Crystal	Case	Theory	Remark	Oxygen-17 quadrupolar coupling C_Q [MHz]
amorphous InGaZnO₄ with a low mass density of 5.53 g cm⁻³	O atom (bonded to 2 Ga and 1 Zn; 2.95 Å from the defect) at an O vacancy holding two H (charge 0; as two H on metals; the missing O was bonded to 1 In and 2 Ga; nearest metals Ga at 1.6 Å, In at 2.2 Å, Ga at 2.5 Å, Zn at 2.9 Å and Ga at 3.6 Å)	HSE06 on r²SCAN geometries	such values missed their lab check; a learned potential made the glass	5.55